Simulation summary

At the PET-OMat-S+D3(BJ) (machine-learned potential) level, hexagonal MoSSe (P63mc, hexagonal) (+0.8% uniaxial strain along [1-100]) shows a strain energy of 0.626 meV per atom and a uniaxial stress σ (positive in tension) of 1.369 GPa.
At the DFT (LDA) level, orthorhombic YPb2NbO6 (Amm2, orthorhombic) (on the lattice of LaPb2NbO6) shows a calculated E_g (direct) of 3.042 eV.